Calculated properties

When a CdSb2(0001) slab (P-3m1) (5.5 Å thick film) is calculated with PBEsol (remark: doubtful), the density of states within about 0.2 eV of the Fermi energy is 0.816 states/eV per atom. When a Zr6C2O(010) slab (Pnnm) (11.3 Å thick film) is calculated with SCAN+rVV10, the density of states within about 0.2 eV of the Fermi energy is 0.792 states/eV per atom. When a PdAu2Sn4(110) slab (C2/m) (7.8 Å thick film) is calculated with r2SCAN, the density of states within about 0.2 eV of the Fermi energy is 0.440 states/eV per atom. We ran PBEsol on a ScPdAuZn(110) slab (F-43m) (6.8 Å thick film) (remark: doubtful: the k-mesh, or the interpolation on it, may be too coarse) and found that its density of states within about 0.2 eV of the Fermi energy is 0.621 states/eV per atom. When a Sn3Sb2As(110) slab (I4/mmm) (12.0 Å thick film) is calculated with HSE12, the density of states within about 0.2 eV of the Fermi energy is 0.303 states/eV per atom. We ran r2SCAN on the (11-20) surface of ScRu2CoGa4 (R-3m) (8.5 Å film) and found that its density of states within about 0.2 eV of the Fermi energy is 0.662 states/eV per atom. We ran r2SCAN on a MgSc2Pd4Sn(11-20) slab (R-3m) (11.4 Å thick film) and found that its density of states within about 0.2 eV of the Fermi energy is 0.471 states/eV per atom. We ran r²SCAN+SOC on a MgScRhPt(110) slab (F-43m) (8.9 Å thick film) (remark: doubtful) and found that its density of states within about 0.2 eV of the Fermi energy is 0.371 states/eV per atom. When a LaPd4Sn2(100) slab (P42/mnm) (8.0 Å thick film) is calculated with r2SCAN, the density of states within about 0.2 eV of the Fermi energy is 0.488 states/eV per atom. We ran PBEsol on a (110)-oriented slab of NbVMn2 (approximately 10 Å thick, with Co on the outermost Mn sites) and found that its density of states within about 0.2 eV of the Fermi energy is 0.687 states/eV per atom. When Y3Co2Zn (P4/mmm) is calculated with LDA, the density of states within about 0.2 eV of the Fermi energy is 0.725 states/eV per atom, the spin polarization near the Fermi level is -1.73 % and the largest single-site spin moment (m_max) is 0.242 μ_B. When a Ru2Ni2Cu3(11-20) slab (R3m) (5.1 Å thick film) is calculated with r2SCAN (remark: doubtful: the cells may be in different spin or electronic states, so their differences needn't come from the stated change), the density of states within about 0.2 eV of the Fermi energy is 1.295 states/eV per atom. We ran PBEsol on an AuAg5Zn6(010) slab (Cmmm) (6.6 Å thick film) (remark: doubtful) and found that its density of states within about 0.2 eV of the Fermi energy is 0.351 states/eV per atom. When Y4ScCu5 (P4/mmm) is calculated with HSE12, the density of states within about 0.2 eV of the Fermi energy is 0.474 states/eV per atom. When the (110) surface of Pt3Ni (Pmmm) (6.6 Å film) is calculated with LDA, the density of states within about 0.2 eV of the Fermi energy is 2.085 states/eV per atom, the spin polarization near the Fermi level is -36.15 % and the largest single-site spin moment (m_max) is 0.828 μ_B. We ran HISS on a Sc3Cu(010) slab (Immm) (4.8 Å thick film) and found that its density of states within about 0.2 eV of the Fermi energy is 1.269 states/eV per atom. We ran r2SCAN on Dy2Pd2Cd (P4/mbm) (remark: doubtful: the cell isn't fully relaxed) and found that its density of states within about 0.2 eV of the Fermi energy is 1.471 states/eV per atom, its spin polarization near the Fermi level is -62.44 % and its largest single-site spin moment (m_max) is 4.675 μ_B. We ran LDA on ZrPd2Cu (Pmmn) and found that its density of states within about 0.2 eV of the Fermi energy is 0.413 states/eV per atom. We ran r²SCAN+SOC on a Zr4RhGe(100) slab (I422) (13.1 Å thick film) and found that its density of states within about 0.2 eV of the Fermi energy is 0.985 states/eV per atom. When a CoPt4Ni4(100) slab (I4/mmm) (11.9 Å thick film) is calculated with HSE06, the density of states within about 0.2 eV of the Fermi energy is 0.281 states/eV per atom, the spin polarization near the Fermi level is -15.60 % and the largest single-site spin moment (m_max) is 2.458 μ_B. When a Nb2VW(110) slab (Fm-3m) (9.0 Å thick film) is calculated with HSE12s+SOC, the density of states within about 0.2 eV of the Fermi energy is 0.910 states/eV per atom. We ran WC on WPt2 (Cmcm) and found that its density of states within about 0.2 eV of the Fermi energy is 0.434 states/eV per atom. We ran PBEsol+SOC on CaPdMnGe2 (I-4m2) and found that its density of states within about 0.2 eV of the Fermi energy is 0.537 states/eV per atom, its largest single-site spin moment (m_max) is 3.219 μ_B and its highest atom-resolved orbital moment m_L in absolute value is 0.014 μ_B. We ran r²SCAN+rVV10 on the (001) surface of Ti8In (I4/mmm) (5.9 Å film) and found that its density of states within about 0.2 eV of the Fermi energy is 1.136 states/eV per atom. We ran r2SCAN on a La2BiTe(001) slab (I41/amd) (9.7 Å thick film) (remark: doubtful) and found that its density of states within about 0.2 eV of the Fermi energy is 0.420 states/eV per atom. When a Ti3Ta(100) slab (Imm2) (5.6 Å thick film) is calculated with PBEsol, the density of states within about 0.2 eV of the Fermi energy is 1.684 states/eV per atom. We ran r2SCAN on MnCo2Al3 (P4/mmm) (remark: doubtful) and found that its density of states within about 0.2 eV of the Fermi energy is 0.387 states/eV per atom, its spin polarization near the Fermi level is -27.28 %, its modulus of rigidity (Hill average) is 101.2 GPa, its Hill Young's modulus E_H is 239.1 GPa, its stiffness matrix element C11 is 202.0 GPa and its stiffness matrix element C12 is 85.25 GPa. When a V2AuS4(110) slab (Imm2) (9.2 Å thick film) is calculated with r2SCAN, the density of states within about 0.2 eV of the Fermi energy is 0.356 states/eV per atom. When the (010) surface of TiMoAl2 (Imm2) (10.5 Å film) is calculated with r2SCAN, the density of states within about 0.2 eV of the Fermi energy is 0.648 states/eV per atom. When a ScZr2Au6(100) slab (C2/m) (8.6 Å thick film) is calculated with PBEsol, the density of states within about 0.2 eV of the Fermi energy is 0.602 states/eV per atom. When a PtPdCu2(110) slab (Fm-3m) (10.5 Å thick film) is calculated with HSE06, the density of states within about 0.2 eV of the Fermi energy is 0.660 states/eV per atom. We ran HSE06 on MgIrZn (I4mm) and found that its density of states within about 0.2 eV of the Fermi energy is 0.205 states/eV per atom and its mean Fermi velocity ⟨v_F⟩ is 9.363 10⁵ m/s.